- Mo(110) with one threefold-site O atom per two top-layer Mo atoms (2×1 periodicity), surface O atom (bonded to 3 Mo, and to Si of the adsorbate; 0.3 Å above the adsorbate-free surface's top heavy atom; one of 2 alike) beside reacted SiH2I2 (split into SiH2 (on O) and 2 × I (on Mo)), adsorption density 0.89 nm⁻²: r2SCAN+rVV10 (remark: other products may be lower) smallest bond length d(O–Mo) 2.14 Å, longest O-Mo bond distance 2.36 Å, bond length between surface O and adsorbate Si 1.67 Å